Simulation summary

Formula  Space group  Case  Method  Result
double perovskite TaCrCa2O6(010)  -  top layer 2 O, then Ca  r2SCAN+U  change in distance of the outermost O atoms from the slab midplane on relaxation -0.21 angstrom
ScCoC2  P4/nmm  (111) surface, ending in C over ScC  DFT (r2SCAN)  change in distance of the outermost C atoms from the slab midplane on relaxation -0.33 angstrom